{"compound": "InNb2PdV2", "space_group": "Cmmm", "system": "1/1 superlattice", "method": "vdW-DF-cx", "D(E) averaged from about 0.4 eV below to about 0.4 eV above E_F [states/eV per atom]": 0.889}
{"compound": "GaInLaPd2Sc", "space_group": "P2/c", "system": "2/2 superlattice", "method": "DFT (PBEsol)", "D(E) averaged from about 0.4 eV below to about 0.4 eV above E_F [states/eV per atom]": 0.677}
{"compound": "Ni4CuAgPb2", "space_group": "Pmm2", "system": "1 + 1 superlattice", "method": "DFT (r2SCAN)", "cell volume per atom [Å^3/atom]": 14.5}
{"compound": "Fe2PtTa", "space_group": "P4/mmm", "method": "vdW-DF", "remark": "doubtful: it includes the strain energy of another functional's geometry", "formation energy [eV/atom]": -0.24}
{"compound": "Ca2GeLaN", "space_group": "P4/mmm", "method": "DFT (r2SCAN)", "unit cell dimension a [angstrom]": 4.802, "length of lattice vector c [angstrom]": 5.013, "crystallographic density D_x [g/cm3]": 4.391, "average nearest-neighbour interatomic distance [angstrom]": 2.621, "average bond length from La to its 2 closest atoms [angstrom]": 2.507}
{"compound": "MgSb4Sn2Zn", "space_group": "I-4", "system": "1/1 superlattice", "method": "hybrid DFT (HSE06)", "calculated energy band gap [eV]": 0.66}
{"compound": "Li2RbSeTeTl", "space_group": "Pm", "system": "2/2 superlattice", "method": "r²SCAN-L", "remark": "doubtful: it includes the strain energy of another functional's geometry", "formation energy [eV/atom]": -1.05}
{"compound": "GeSiY", "space_group": "P6/mmm", "system": "3/3 superlattice", "method": "hybrid DFT (HSE06)", "remark": "doubtful", "D(E) averaged from about 0.4 eV below to about 0.4 eV above E_F [states/eV per atom]": 0.462}